DFT results

Compound	Case	Functional	Remark	Shortest distance from N to F [Å]	Mean change in the bond vectors far from the dopants [Å]
freestanding (1̄11)-oriented monoclinic Hf₀.₅Zr₀.₅O₂ (P21/c) thin film with a thickness of 6 cation layers	Hf and Zr in alternate planes, bare, doped with 1 N for O and 1 F for O per 44 Å² cell, dopants in the outermost cation layer	r2SCAN+rVV10	not checked against measurements	4.13	0.00